First-principles data

PBEsol run on HSi4, two-dimensional (2D) nanosheet, Cl-terminated in place of the outermost H finished: EA = 4.68 eV